Simulation summary

| crystal | symmetry | system | theory | remark | result |
|---|---|---|---|---|---|
| HfZrO4 | Pc | F on O's site next to La on Zr's site, polar orthorhombic phase, Hf and Zr in alternate (001) planes, charge 0, on the O site with 2 Zr at 2.04 to 2.16 Å and 1 Hf at 2.13 Å, atom: O with 2 Hf at 2.11 to 2.23 Å, 1 Zr at 2.17 Å and 1 La at 2.39 Å, 2.4 Å from the defect | PBEsol ΔSCF on r2SCAN geometries | such values missed their lab check | ΔE_B(O 1s) relative to the same site in the perfect lattice -0.29 eV; O 1s XPS chemical shift vs. the mean of all oxygen sites in the defect-free crystal -0.07 eV |
| non-crystalline In–Ga–Zn oxide with [In]:[Ga]:[Zn] = 3:2:1 | - | O atom (neighbours Ga at 1.78 Å (which has 4 O), In at 2.12 Å (5 O), In at 2.12 Å (6 O); 2.34 Å from the defect) at interstitial H (charge -1; as H on metal; nearest metals Ga at 1.6 Å, In at 2.3 Å, Zn at 2.7 Å, In at 2.8 Å and In at 3.3 Å) | LAK ΔSCF on r2SCAN geometries | not checked against measurements; a learned potential made the glass; usually not the lowest form at this charge; without the cell's charged background, about 0.2 eV higher per unit of positive charge | O 1s core-level binding energy shift relative to the O average in the defect-free film 0.08 eV |